wurtzite AlN with 8.33% Ca and 8.33% Si on the cation sublattice, (0001) epitaxial film, biaxial strain of -1%, alloy modelled by one Al40Ca4Si4N48 SQS, spatially uniform P reversal passing through hexagonal BN-like layers | PBEsol (remark: the same calculation in r2SCAN+rVV10 missed its lab check; real films switch at far lower fields) | intrinsic coercive field from the path's steepest slope (forward): 41.7 MV/cm | intrinsic coercive field from the path's steepest slope (backward): 42.4 MV/cm
periodic bulk crystal of ZnF2 [P42/mnm], etch reaction ZnF2(s) + C2H6(g) → ZnF(C2H5)(g) + HF(g) | rev-vdW-DF2//r²SCAN+rVV10 (remark: only r2SCAN+rVV10 has a lab check's verdict) | overall reaction energy per atom removed: 2.80 eV